Simulation summary

Crystal & Symmetry & Method & Result \\
\hline
NbKS₆ & Cc & HSE & calculated minimum direct band gap 2.66 eV; calculated band gap with SOC 2.60 eV \\
Li₃YB₂O₆ & P2₁/c & HSE & calculated minimum direct band gap 7.08 eV; calculated band gap with SOC 6.98 eV \\
Ce₂Cs₅F₁₂ & C2/m & HSE & calculated minimum direct band gap 0.20 eV \\
C₁₈H₁₂F₂O₆ & P2₁/c & HSE & calculated minimum direct band gap 4.96 eV; calculated band gap with SOC 4.96 eV \\